First-principles data

B2 TiCo [Pm-3m]; rev-vdW-DF2; site-resolved spin magnetic moment of Ti 0.00 Bohr magnetons; site-resolved spin magnetic moment of Co 0.83 Bohr magnetons
perovskite YTiO3 [Pnma]; revPBE; site-resolved spin magnetic moment of Ti 0.65 Bohr magnetons [observed: ordered moment = 0.77 μB (powder, for Ti, low temperature, neutron diffraction)]
TiOBr [Pmmn]; vdW-DF-cx; site-resolved spin magnetic moment of Ti 0.00 Bohr magnetons
CdI2-type TiCl2 [P-3m1]; GGA-PBEsol; site-resolved spin magnetic moment of Ti 0.00 Bohr magnetons
titanium dibromide [P-3m1, No. 164]; PBE+D3; site-resolved spin magnetic moment of Ti 1.26 Bohr magnetons
η-Ti4Ni2O; PBE0; site-resolved spin magnetic moment of Ti 0.58 Bohr magnetons; site-resolved spin magnetic moment of Ni 0.63 Bohr magnetons
B19 TiPt [Pmma]; BLYP; site-resolved spin magnetic moment of Ti 0.00 Bohr magnetons